- alpha-Al2O3 in R-3c, H on O's site, charge -2, 1 unpaired electron, H relaxed off the site, like an interstitial beside a vacancy: r²SCAN smallest eigenvalue of the on-site force-constant matrix of H 3.9 eV/Å², middle eigenvalue of the on-site force-constant matrix of H 7.9 eV/Å², largest eigenvalue of the on-site force-constant matrix of H 10.9 eV/Å²